Computed values

r2SCAN+rVV10 shifted to the HSE06 gap predicts that Cu2CdSnTe3S in No. 8 has a refractive index at 589 nm (at 12° from c) of 2.96, a refractive index at 589 nm (at 47° from a) of 3.14 and a refractive index at 589 nm (along b) of 3.11.
r2SCAN+U+rVV10 shifted to the HSE06 gap gives LiTlMnCl4 in No. 11 a refractive index at 589 nm (along b) of 1.90, a refractive index at 589 nm (at 9° from a) of 1.90 and a refractive index at 589 nm (nearly perpendicular to the ab plane) of 1.97.
r2SCAN+U shifted to the HSE06 gap gives FeSn(BO3)2 in P-1 a refractive index at 589 nm (perpendicular to the ab plane) of 1.80, a refractive index at 589 nm (at 28° from b) of 1.89 and a refractive index at 589 nm (along a) of 1.90.
r2SCAN+rVV10 shifted to the HSE06 gap gives BeN6O14 in No. 43 a refractive index at 589 nm (along a) of 1.90, a refractive index at 589 nm (along b) of 1.82 and a refractive index at 589 nm (along c) of 1.86.
r2SCAN+rVV10 shifted to the HSE06 gap predicts that Pb5MnS6 in No. 12 has a refractive index at 589 nm (at 13° from c) of 4.24, a refractive index at 589 nm (along b) of 4.29 and a refractive index at 589 nm (at 32° from a) of 4.38.
r2SCAN shifted to the HSE06 gap + spin-orbit coupling predicts that CuAsTeSe in No. 160 has a refractive index at 589 nm (across c) of 3.53 and a refractive index at 589 nm (along c) of 2.90.
r2SCAN+U+rVV10 shifted to the HSE06 gap gives KAg2MnCl8 in No. 2 a refractive index at 589 nm (at 46° from a) of 3.07, a refractive index at 589 nm (at 39° from c) of 2.24 and a refractive index at 589 nm (at 47° from a) of 3.00.
r2SCAN shifted to the HSE06 gap gives Rb6Si10O23 in No. 189 a refractive index at 589 nm (across c) of 1.53 and a refractive index at 589 nm (along c) of 1.52.
r2SCAN+rVV10 shifted to the HSE06 gap gives Rb2GdScS4 in No. 164 a refractive index at 589 nm (across c) of 2.40 and a refractive index at 589 nm (along c) of 2.25.
r2SCAN+rVV10 shifted to the HSE06 gap gives CsGaBr3 in No. 14 a refractive index at 589 nm (along b) of 1.84, a refractive index at 589 nm (nearly perpendicular to the bc plane) of 1.85 and a refractive index at 589 nm (at 6° from c) of 1.86.
r2SCAN+rVV10 shifted to the HSE06 gap predicts that C10H16ClNO4 in No. 11 has a refractive index at 589 nm (at 39° from c) of 1.57, a refractive index at 589 nm (along b) of 1.73 and a refractive index at 589 nm (at 46° from a) of 1.77.
r2SCAN shifted to the HSE06 gap gives Sr2TbCu2GaO7 in No. 46 a refractive index at 589 nm (along a) of 1.94, a refractive index at 589 nm (along b) of 2.38 and a refractive index at 589 nm (along c) of 2.36.
r2SCAN shifted to the HSE06 gap predicts that YCuF6 in R-3 has a refractive index at 589 nm (across c) of 1.60 and a refractive index at 589 nm (along c) of 1.62.
r2SCAN+U shifted to the HSE06 gap gives NaFeTi3O8 in No. 8 a refractive index at 589 nm (at 14° from a) of 2.25, a refractive index at 589 nm (along b) of 2.28 and a refractive index at 589 nm (at 32° from c) of 2.32.
r2SCAN shifted to the HSE06 gap + spin-orbit coupling predicts that Tl2Ca3Cl8 in No. 12 has a refractive index at 589 nm (at 9° from c) of 1.77, a refractive index at 589 nm (along b) of 1.77 and a refractive index at 589 nm (nearly perpendicular to the bc plane) of 1.79.
r2SCAN shifted to the HSE06 gap gives Sr3TbRhO6 in No. 167 a refractive index at 589 nm (across c) of 2.04 and a refractive index at 589 nm (along c) of 2.17.